Simulation summary

[r2SCAN meta-GGA] trigonal NTa2 (P-31m, #162), migration of the cadmium interstitial: QTAIM charge of Cd in the ground-state configuration = -0.94 e, Cd magnetic moment in the lowest-energy configuration = 0 μ_B, defect relaxation volume in the ground state = 24.5 Å^3, shortest Cd-Ta distance in the lowest-energy state = 2.45 Å, shortest Cd-N distance in the lowest-energy state = 3.17 Å